Computed values

[r²SCAN+rVV10] bare TiN(100), tricarbonyl(trimethylenemethane)ruthenium adsorbed on a full inhibitor layer of 1,3-dimethylimidazol-2-ylidene (bound by IMe → C5H7N2* + ½ H2; 3.4 per nm²), 1.78 nm² cell (remark: its electronic state is in doubt): shortest distance from the molecule's C to an inhibitor's H = 2.58 Å, vertical position of the precursor's Ru atom relative to the topmost non-hydrogen atom of the unperturbed layer, positive above = 1.7 Å, Bader net charge of the adsorbate = -0.18 e
[r²SCAN+rVV10] hydroxylated wurtzite ZnO(0001), with 5.6 bridging OH per nm², tricarbonyl(trimethylenemethane)ruthenium adsorbed on a full inhibitor layer of (dimethylamino)trimethylsilane (bound by SiMe3(NMe2) + H* → SiC3H9* + C2H7N; 2.8 per nm²), 1.44 nm² cell (remark: the polar slab has an unscreened field): shortest distance from the molecule's C to an inhibitor's H = 2.74 Å, vertical position of the precursor's Ru atom relative to the topmost non-hydrogen atom of the unperturbed layer, positive above = 3.9 Å, Bader net charge of the adsorbate = -0.01 e